EAM (force field) run on Ag5 Al1 [Cmmm], (010) surface, 12.1 Å film finished: surface energy σ = 0.96 J/m²
OFR2 run on Au1 Ge4 Pt3 Sr2 [P-4m2] finished: average DOS within approximately ±0.4 eV of the Fermi level = 0.437 states/eV per atom
HSE run on LiCl (lithium chloride) [P4_2/mnm], (100) surface, 13.1 Å film finished: computed VBM–CBM gap = 7.13 eV; vs lab value: bulk LiCl (NaCl structure, Fm-3m): band gap = 9.4 eV
r²SCAN run on ordered AlAs0.4Sb0.6 [R3m], (11-20) surface, 6.3 Å film finished: conduction band minimum below the vacuum level = 4.89 eV